{"formula": "ZnGaInO4", "case": "O recoil, layered, Ga/Zn-ordered structure, axes b < a < c, bonded to 2 Ga and 2 Zn, 182-atom cell at 0 K, kicked along [0.54 1 0.46], 52° from pointing at a bonded neighbour, on a line that passes 1.1 Å from the In atom 4.6 Å ahead", "xc": "r2SCAN molecular dynamics", "remark": "may be off, as a trajectory didn't conserve energy well", "max. PKA displacement (E_PKA = 14.3 eV) [Å]": 4.23}